Ti5Se8 (C2/m), Br substituting for Se (site 3 of 3), 1 in 16 by r²SCAN => density of electronic states g(E) within roughly 0.4 eV on either side of the Fermi level 0.704 states/eV per atom
IrB (iridium monoboride) (Pnma), (010) slab, 5.7 Å film by HSEsol => density of electronic states g(E) within roughly 0.4 eV on either side of the Fermi level 0.189 states/eV per atom
Hf2TaS4Se2 (P3m1), Fe substituting for Ta, 1 in 4 by r2SCAN+rVV10 (remark: doubtful) => density of electronic states g(E) within roughly 0.4 eV on either side of the Fermi level 0.180 states/eV per atom
FeGa (R-3m), Al substituting for Fe (site 2 of 3), 1 in 13 by GGA-PBEsol => density of electronic states g(E) within roughly 0.4 eV on either side of the Fermi level 0.701 states/eV per atom, electron spin polarization in an energy window around EF -36.06 %, net spin magnetisation per cell 20.83 μ_B, maximum local spin moment 2.217 μ_B
S₇SeTa₃W (Cm), Cl-on-S substitution (site 2 of 7), 1 in 21 by r²SCAN => density of electronic states g(E) within roughly 0.4 eV on either side of the Fermi level 0.465 states/eV per atom
Nb2Cr3Fe (R-3m) by HSE06 => density of electronic states g(E) within roughly 0.4 eV on either side of the Fermi level 0.382 states/eV per atom, electron spin polarization in an energy window around EF 17.25 %, maximum local spin moment 3.059 μ_B
TiCu2 (Cmcm), (010) surface, 11.3 Å film by LDA => density of electronic states g(E) within roughly 0.4 eV on either side of the Fermi level 0.705 states/eV per atom
Zr₂MoAu intermetallic (P4/mmm), neutral Mo vacancy, 32-atom cell by r²SCAN => density of electronic states g(E) within roughly 0.4 eV on either side of the Fermi level 0.755 states/eV per atom
MnFeSn₄ intermetallic (I422), Cd-on-Mn substitution, 1 in 4 by r²SCAN => density of electronic states g(E) within roughly 0.4 eV on either side of the Fermi level 0.516 states/eV per atom, electron spin polarization in an energy window around EF -18.35 %, net spin magnetisation per cell 18.64 μ_B, maximum local spin moment 3.644 μ_B
CoIn₆ intermetallic (P4/mmm), Pb-on-In substitution (site 2 of 3), 1 in 24 by r²SCAN => density of electronic states g(E) within roughly 0.4 eV on either side of the Fermi level 0.594 states/eV per atom
AsMgNi₂O₆ (R3) by BLYP+SOC => density of electronic states g(E) within roughly 0.4 eV on either side of the Fermi level 0.262 states/eV per atom, maximum local spin moment 1.287 μ_B, highest atom-resolved orbital moment mL in absolute value 0.087 μ_B
UNi4Zn (F-43m) by r2SCAN+SOC => density of electronic states g(E) within roughly 0.4 eV on either side of the Fermi level 1.207 states/eV per atom